r2SCAN on HSE06 geometries gives a defect pair of substitutional magnesium on the zirconium site and an oxygen monovacancy in monoclinic ZrO2 in P21/c, No. 14 (charge +1, spin 1/2, on the O site with 3 Zr at a mean 2.09 Å, about C1 symmetry, nucleus: Zr with 7 O at 2.03 to 2.27 Å, 2.21 Å from the atom with the most spin) (remark: this charge is never the stable one) a C_Q(⁹¹Zr) of 20.5 MHz and a ∫(ρ↑ − ρ↓) dV over the atom's Voronoi cell of -0.012 electrons.